DFT results

[HSE06-D3(BJ)//r2SCAN+rVV10 with a ωB97M-V cluster correction] a-SiO₂ surface with an areal OH density of 4.1 × 10¹⁴ cm⁻², reaction O-H* + O-In(OH)2* → (O)2In(OH)* + H2O (condensation; following O-H* + InMe3 → O-InMe2* + CH4 and then O-InMe2* + H2O → O-InMe(OH)* + CH4 and then O-InMe(OH)* + H2O → O-In(OH)2* + CH4; the grafted In is bonded to one O and one OH of the surface), 1.45 nm² cell (remark: not checked against measurements; one patch of a glass that a learned potential made): activation energy = 0.32 eV, transition-state energy relative to the adsorbed products = 0.24 eV, overall ΔE‡ including the desorption step (greatest rise from any state to any that follows it) = 0.96 eV